Simulation summary

formula, space group, theory, magnetic moment [μB per atom]
NaCuCl4, P21/c, r2SCAN+rVV10, 0.0
MnAu6Al, I4/mmm, r²SCAN, 0.5
HfNi9Zn2, P4/mmm, r²SCAN, 0.2
Co2InNb, Fm-3m, r²SCAN, 0.5
YMgSn, Pnma, r²SCAN, 0.2
Al2C2CrTa3, P3m1, r²SCAN, 0.3
CoO10Pa4, I4/m, r2SCAN+U, 0.1
AsBa2Sr, R3m, r2SCAN+rVV10, 0.2
AmH9Re, P63/mmc, r²SCAN, 0.6
EuTl2, P63/mmc, r²SCAN, 0.0
Cl6MnPbRb2, Fm-3m, r2SCAN+U+rVV10, 0.0
ordered Ta1.5Nb0.5Fe, P4/mmm, r²SCAN, 0.0
Cr2Mo3V2, C2/m, r²SCAN, 0.0
Cl6NpPd, C2/m, r2SCAN+rVV10, 0.0
CaPd3F9, Cc, r²SCAN, 0.0
Co2Pd6Cu, P-6m2, r²SCAN, 0.0
Cr2RhIr, Cmmm, r²SCAN, 0.0
Na2O4PuY, P2/m, r2SCAN+U, 0.0
La8CoPt2, C2/m, r²SCAN, 0.1
Sc6FeCo5, Immm, r²SCAN, 0.0
AlFeMn, I4mm, r²SCAN, 1.9
Np(SO4)2, C2/m, r²SCAN, 0.3
AsCa2MnO6, P21/m, r2SCAN+U, 0.0
As2MnS4, C2/m, r2SCAN+rVV10, 0.0